Al-substituted rutile TiO2 (8-f.u. supercell, 2 Al_Ti, 1 oxygen vacancy), lowest arrangement found, (101) film clamped to the lattice of RuO2, space group P1; LDA (remark: not checked against measurements); strain energy relative to the stress-free cell 3.5 meV per formula unit; mean in-plane stress (positive if tensile) -1.7 GPa; strain imposed on the film's plane through the basal lattice constant (positive if tensile) -1.63 %; strain imposed on the film's plane through lattice constant c (positive if tensile) 5.13 %
perovskite-type SrTiO3 in which zirconium replaces 1 of the titanium atoms in 4 formula units, (001) film at -1% biaxial strain, space group P1; LDA (remark: not checked against measurements; for one orientation of the dopants); strain energy relative to the stress-free cell 1.2 meV per formula unit; mean in-plane stress (positive if tensile) -0.9 GPa
rock-salt MgO with 2 Be for Mg in 16 formula units, one quasi-random cell, (001) film clamped to the lattice of TiN, space group P1; r2SCAN+rVV10 (remark: not checked against measurements); strain energy relative to the stress-free cell 5.4 meV per formula unit; mean in-plane stress (positive if tensile) 3.5 GPa; imposed biaxial strain (positive if tensile) 1.33 %
Ruddlesden-Popper-type Sr3Zr2O7, (001) film at -2% biaxial strain, space group Cmc21; LDA (remark: not checked against measurements); strain energy relative to the stress-free cell 88.2 meV per formula unit; mean in-plane stress (positive if tensile) -4.0 GPa
Be-alloyed rock-salt MgO containing 2 Be in place of Mg per 16 formula units, one quasi-random cell, (111) film at +1% biaxial strain, space group P1; r2SCAN+rVV10 (remark: not checked against measurements); strain energy relative to the stress-free cell 4.0 meV per formula unit; mean in-plane stress (positive if tensile) 3.5 GPa
rutile TiO2 with 2 Y for Ti and 1 O vacancy in 8 formula units, lowest arrangement found, (101) film clamped to the lattice of SnO2, space group P1; r2SCAN+rVV10 (remark: not checked against measurements); strain energy relative to the stress-free cell 1.7 meV per formula unit; mean in-plane stress (positive if tensile) 1.3 GPa; strain imposed on the film's plane through the basal lattice constant (positive if tensile) 0.20 %; strain imposed on the film's plane through lattice constant c (positive if tensile) 2.05 %
SrTiO3-based perovskite alloy with 1 La on the Sr sublattice and 1 Al on the Ti sublattice per 4 formula units, lowest arrangement found, (001) film at -2% biaxial strain, space group P2; r2SCAN+rVV10 (remark: not checked against measurements; for one orientation of the dopants); strain energy relative to the stress-free cell 35.2 meV per formula unit; mean in-plane stress (positive if tensile) -6.0 GPa
perovskite-type SrTiO3 in which hafnium replaces 1 of the titanium atoms in 4 formula units, (111) film at 0% biaxial strain, space group P1; LDA (remark: not checked against measurements; for one orientation of the dopants); strain energy relative to the stress-free cell 1.2 meV per formula unit; mean in-plane stress (positive if tensile) 0.1 GPa
Hf-doped anatase TiO2 (1 Hf replacing Ti per 8 f.u.), (101) film at +2% biaxial strain, space group P1; PBEsol (remark: not checked against measurements); strain energy relative to the stress-free cell 23.1 meV per formula unit; mean in-plane stress (positive if tensile) 5.1 GPa
LaAlO3 (perovskite), (110) film at -2% biaxial strain, space group Imma; PBEsol (remark: not checked against measurements); strain energy relative to the stress-free cell 51.2 meV per formula unit; mean in-plane stress (positive if tensile) -8.5 GPa
rutile cell of 8 TiO2 formula units in which silicon replaces 1 of the titanium atoms, (001) film at -2% biaxial strain, space group C2/m; r2SCAN+rVV10 (remark: not checked against measurements); strain energy relative to the stress-free cell 29.0 meV per formula unit; mean in-plane stress (positive if tensile) -8.1 GPa
rutile TiO2 with 1 Si for Ti in 8 formula units, (110) film clamped to the lattice of IrO2, space group Cm; PBEsol (remark: not checked against measurements; for one orientation of the dopants); strain energy relative to the stress-free cell 186.5 meV per formula unit; mean in-plane stress (positive if tensile) 9.2 GPa; strain imposed on the film's plane through the basal lattice constant (positive if tensile) -1.72 %; strain imposed on the film's plane through lattice constant c (positive if tensile) 8.28 %
Ruddlesden-Popper-type Sr2TiO4, (001) film at +3% biaxial strain, space group Aea2; LDA (remark: not checked against measurements; functionals give different space groups); strain energy relative to the stress-free cell 134.8 meV per formula unit; mean in-plane stress (positive if tensile) 6.5 GPa
rutile TiO2 with 1 Ge for Ti in 8 formula units, (001) film at -2% biaxial strain, space group C2/m; r2SCAN+rVV10 (remark: not checked against measurements); strain energy relative to the stress-free cell 30.1 meV per formula unit; mean in-plane stress (positive if tensile) -8.3 GPa
BaZrO3 (perovskite), (001) film at +1% biaxial strain, space group Fmmm; LDA (remark: not checked against measurements; its symmetry isn't settled); strain energy relative to the stress-free cell 14.1 meV per formula unit; mean in-plane stress (positive if tensile) 3.3 GPa
rutile TiO2 with 1 Al for Ti and 1 Ta for Ti in 8 formula units, lowest arrangement found, (110) film clamped to the lattice of RuO2, space group Cm; PBEsol (remark: not checked against measurements; for one orientation of the dopants); strain energy relative to the stress-free cell 77.8 meV per formula unit; mean in-plane stress (positive if tensile) 4.8 GPa; strain imposed on the film's plane through the basal lattice constant (positive if tensile) -2.75 %; strain imposed on the film's plane through lattice constant c (positive if tensile) 4.90 %
BaSnO3 (perovskite), (110) film at -2% biaxial strain, space group Imma; LDA (remark: not checked against measurements; functionals give different space groups); strain energy relative to the stress-free cell 54.9 meV per formula unit; mean in-plane stress (positive if tensile) -6.7 GPa
rutile TiO2 with 2 Sc for Ti and 1 O vacancy in 8 formula units, lowest arrangement found, (001) film at +2% biaxial strain, space group Imm2; PBEsol (remark: not checked against measurements); strain energy relative to the stress-free cell 21.0 meV per formula unit; mean in-plane stress (positive if tensile) 4.9 GPa
TiO2 in the rutile structure, (111) film strained 25% of the way to the lattice of IrO2, space group C2/m; LDA (remark: not checked against measurements); strain energy relative to the stress-free cell 2.2 meV per formula unit; mean in-plane stress (positive if tensile) -0.4 GPa; strain imposed on the film's plane through the basal lattice constant (positive if tensile) -0.61 %; strain imposed on the film's plane through lattice constant c (positive if tensile) 1.89 %
rutile cell of 8 TiO2 formula units in which tin replaces 1 of the titanium atoms, (110) film clamped to the lattice of RuO2, space group C2/m; LDA (remark: not checked against measurements); strain energy relative to the stress-free cell 73.7 meV per formula unit; mean in-plane stress (positive if tensile) 1.4 GPa; strain imposed on the film's plane through the basal lattice constant (positive if tensile) -3.22 %; strain imposed on the film's plane through lattice constant c (positive if tensile) 4.21 %
Sc-substituted rutile TiO2 (8-f.u. supercell, 2 Sc_Ti, 1 oxygen vacancy), lowest arrangement found, (110) film clamped to the lattice of MoO2, space group Cm; PBEsol (remark: not checked against measurements; for one orientation of the dopants); strain energy relative to the stress-free cell 241.2 meV per formula unit; mean in-plane stress (positive if tensile) -2.8 GPa; strain imposed on the film's plane through the basal lattice constant (positive if tensile) 4.28 %; strain imposed on the film's plane through lattice constant c (positive if tensile) -8.86 %
LaScO3 (perovskite), (001) film at -3% biaxial strain, space group P21/m; PBEsol (remark: not checked against measurements); strain energy relative to the stress-free cell 110.1 meV per formula unit; mean in-plane stress (positive if tensile) -9.4 GPa
TiO2 in the rutile structure, (001) film strained 50% of the way to the lattice of WO2, space group I-4; r2SCAN+rVV10 (remark: not checked against measurements); strain energy relative to the stress-free cell 67.4 meV per formula unit; mean in-plane stress (positive if tensile) 9.0 GPa; imposed biaxial strain (positive if tensile) 3.31 %
Sn-doped anatase TiO2 (1 Sn replacing Ti per 8 f.u.), (001) film at +2% biaxial strain, space group P2; r2SCAN+rVV10 (remark: not checked against measurements); strain energy relative to the stress-free cell 25.6 meV per formula unit; mean in-plane stress (positive if tensile) 5.8 GPa
SrTiO3 (perovskite), (001) film at +1% biaxial strain, space group Ima2; LDA (remark: not checked against measurements; its symmetry isn't settled); strain energy relative to the stress-free cell 10.3 meV per formula unit; mean in-plane stress (positive if tensile) 2.6 GPa
rutile TiO2, (001) film strained 50% of the way to the lattice of RuO2, space group P42/mnm; PBEsol (remark: not checked against measurements); strain energy relative to the stress-free cell 13.4 meV per formula unit; mean in-plane stress (positive if tensile) -5.2 GPa; imposed biaxial strain (positive if tensile) -1.38 %
SrTiO3 (perovskite), (111) film clamped to the lattice of SrVO3, space group P-1; PBEsol (remark: not checked against measurements); strain energy relative to the stress-free cell 54.8 meV per formula unit; mean in-plane stress (positive if tensile) -7.6 GPa; imposed biaxial strain (positive if tensile) -2.11 %
perovskite-type SrTiO3 in which barium replaces 3 of the strontium atoms in 4 formula units, lowest arrangement found, (001) film clamped to the lattice of SrVO3, space group P4mm; LDA (remark: not checked against measurements; functionals give different forms of the perovskite cell; for one orientation of the dopants); strain energy relative to the stress-free cell 169.6 meV per formula unit; mean in-plane stress (positive if tensile) -12.0 GPa; imposed biaxial strain (positive if tensile) -3.78 %
SrSnO3 (perovskite), (001) film at +2% biaxial strain, space group Pnma; LDA (remark: not checked against measurements); strain energy relative to the stress-free cell 44.1 meV per formula unit; mean in-plane stress (positive if tensile) 5.6 GPa
KNbO3 (perovskite), (001) film at -1% biaxial strain, space group Cm; r2SCAN+rVV10 (remark: not checked against measurements; functionals give different space groups); strain energy relative to the stress-free cell 5.3 meV per formula unit; mean in-plane stress (positive if tensile) -1.5 GPa
TiO2 in the rutile structure, (100) film at +3% biaxial strain, space group Pnn2; r2SCAN+rVV10 (remark: not checked against measurements); strain energy relative to the stress-free cell 56.4 meV per formula unit; mean in-plane stress (positive if tensile) 9.1 GPa
perovskite SrTiO3 with 4 Ba for Sr in 8 formula units, one quasi-random cell, (001) film at 0% biaxial strain, space group Cc; r2SCAN+rVV10 (remark: not checked against measurements; for one orientation of the dopants); strain energy relative to the stress-free cell 0.1 meV per formula unit; mean in-plane stress (positive if tensile) 0.1 GPa